First-principles data

rev-vdW-DF2 run on reaction RhCp(CO)2* → RhCp(CO)* + CO* on Rh(111) precovered with 3.8 NH per nm², 1.57 nm² cell finished: Rh-C separation at the saddle point for the dissociating bond = 2.70 Å, imaginary frequency of the transition state (magnitude, rigid slab) = 70 1/cm, net charge on the adsorbate at the saddle point (Bader partitioning) = -0.19 e, zero-point energy correction to the forward activation energy = -0.01 eV